Calculated properties

When ZnTe (F-43m) with Na on 6.25% of the Zn sites (1.1×10²¹ cm⁻³) (periodic array of neutral dopants, at the undoped r2SCAN+rVV10 lattice, no spin-orbit coupling) is calculated with HSE06 on r2SCAN geometries (remark: this method missed its lab check), the rigid-band blue shift of the absorption edge of the undoped host at the same hole density is 0.465 eV, the conductivity effective mass of the undoped host with the same number of holes in the rigid-band model is 0.533 m_e and the unscreened plasma energy E_p for an equal density of holes in the frozen band structure of the undoped crystal is 1.70 eV. We ran LAK on r2SCAN geometries on InP (space group F-43m) doped with 3.1×10²⁰ cm⁻³ Hg occupying 1.56% of the In sublattice (periodic array of neutral dopants, at the undoped r2SCAN+rVV10 lattice, no spin-orbit coupling) (remark: the same calculation in HSE06 missed its lab check) and found that its rigid-band blue shift of the absorption edge of the undoped host at the same hole density is 0.209 eV, its conductivity effective mass of the undoped host with the same number of holes in the rigid-band model is 0.537 m_e and its unscreened plasma energy E_p for an equal density of holes in the frozen band structure of the undoped crystal is 0.887 eV.